DFT results

Within ωB97X-D3(BJ), the prereactive complex for MoO2Br2(g) + Si(OH)(NH2)3(g) → MoO(OSi(NH2)3)(OH)Br2(g) (singlet; second reactant: a molecular model of a silanol on nitride; surface modeled: silicon nitride) is found to have an entropy at 298 K and 1 bar relative to the separated reactants of -192.6 J/(mol K), a Mo-N distance (additional bond between the two reactants) of 2.26 Å, a Mo-N Mayer bond order (additional bond between the two reactants) of 0.51 and a total Hirshfeld charge on the first reactant's atoms of -0.22 e. the reactant complex of the gas-phase reaction Mo(cyclo[CH2CHCHCHCHCHCH])(CO)2 + SiH3NHSiH3 → MoH(cyclo[CH2CHCHCHCHCHCH])(N(SiH3)2)(CO)2 (singlet; second reactant: a molecular model of an imide bridge; surface modeled: silicon nitride) was studied in ωB97X-D3(BJ), where its entropy at 298 K and 1 bar relative to the separated reactants equals -205.8 J/(mol K), its Mo-Si distance (additional bond between the two reactants) equals 2.51 Å, its Mo-Si Mayer bond order (additional bond between the two reactants) equals 0.68, its Mo-H distance (additional bond between the two reactants) equals 1.72 Å, its Mo-H Mayer bond order (additional bond between the two reactants) equals 0.55 and its total Hirshfeld charge on the first reactant's atoms equals 0.24 e. the product complex of the gas-phase ligand exchange SiF4 + Zn(C2H5)2 → SiF3CH2CH3 + Zn(C2H5)F (singlet) was studied in ωB97X-D3(BJ), where its entropy at 298 K and 1 bar relative to the separated reactants equals -139.7 J/(mol K) and its total Hirshfeld charge on the first reactant's atoms equals -0.35 e. an intermediate in the gas-phase ligand-exchange reaction HfF4 + Al(C2H5)3 → Hf(C2H5)F3 + Al(C2H5)2F (spin multiplicity 1, containing both the breaking and the forming bonds) was studied in ωB97X-D3(BJ), where its entropy at 298 K and 1 bar relative to the separated reactants equals -186.7 J/(mol K), its Hf-Al distance (additional bond between the two reactants) equals 2.69 Å, its Hf-Al Mayer bond order (additional bond between the two reactants) equals 0.16, its Hf-C distance (additional bond between the two reactants) equals 2.60 Å, its Hf-C Mayer bond order (additional bond between the two reactants) equals 0.34 and its total Hirshfeld charge on the first reactant's atoms equals -0.22 e.